Simulation summary

La2LuZr4S10 (Cm) / r²SCAN / magnetic moment per atom 0.00 Bohr magnetons per atom